Computed values

With r²SCAN+U, we obtain for Rb2UBr2Cl4 in C2/m an energy of formation of -2.10 eV per atom.